Computed values

formula  case  method  shortest bond from adsorbate C to surface Co [Å]  shortest bond from adsorbate C to surface Al [Å]  shortest bond from adsorbate N to surface Al [Å]  shortest bond from adsorbate N to surface Co [Å]  C-H bond length within the adsorbate [Å]  C-N bond length within the adsorbate [Å]
HCN adsorbed on Al/Co-terminated CoAl(110) precovered with 3.3 AlCl per nm²  0.91 nm² cell  rev-vdW-DF2  2.02  2.17  1.85  1.99  1.10  1.31